DFT results

| crystal | symmetry | functional | ΔHf [eV per atom] |
|---|---|---|---|
| Ga2La3Mg | P-3m1 | r²SCAN | -0.46 |
| Ag3Cl8HgNa3 | R-3m | r²SCAN | -1.24 |
| MoPt2-type CrNi2 | - | r²SCAN | 0.01 |
| As3La6Se2Te | C2/m | r²SCAN+rVV10 | -2.03 |
| Eu3Pd4As4 | Pmmm | r²SCAN | -1.04 |
| La3Au2O | C2/c | r²SCAN | -1.53 |
| EuZnSb2 | P4/nmm | r²SCAN+rVV10 | -0.71 |
| Au3Ba6Ni | P21/c | r²SCAN | -0.45 |
| AlBr6Fe | Cm | r²SCAN+U+rVV10 | -0.89 |
| BaMg2Sr | Cm | r²SCAN | -0.01 |
| Au14PdSb | Amm2 | r²SCAN | 0.00 |
| Ni2RhSc3Sn3 | P-62m | r²SCAN | -0.73 |
| CsGaO3Rb2 | C2/m | r²SCAN | -1.72 |
| La5Pb3Se | P63/mcm | r²SCAN | -1.17 |
| SrIn2As2 | P2/m | r²SCAN+rVV10 | -0.78 |
| BiEuPb2 | P4/mmm | r²SCAN+rVV10 | -0.53 |
| MoPtTa2 | P4/mmm | r²SCAN | -0.38 |
| Au5Ca4Mg | P4/mmm | r²SCAN | -0.77 |
| MnTe8Ti4 | C2/m | r²SCAN+rVV10 | -0.81 |
| Pd7Te | Fm-3m | r²SCAN | -0.12 |
| Al2Ga8Mg | P-1 | r²SCAN | 0.06 |
| Ir3Rh3Ta2 | Pmmm | r²SCAN | -0.71 |
| CaMg7Ni5 | Imm2 | r²SCAN | -0.07 |
| Ce2NaTe4Tl | P2/m | r²SCAN+rVV10 | -1.40 |